Formula, Symmetry, Case, Functional, Calculated smallest direct gap [eV]
(100) CaTl2Br4 surface, "C2/m, #12", film thickness 6.1 Å, HISS, 4.739